crystal  case  theory  remark  quadrupole coupling C_Q of ¹⁷O [MHz]
non-crystalline InGaZnO<sub>4</sub> formed by cooling at 270 kelvin per picosecond  O atom (bonded to 2 In and 1 Ga at 1.92 to 2.19 Å), defect-free, quenched sample 1  HSE06 on r2SCAN geometries  such values missed their lab check; a learned potential made the glass  2.93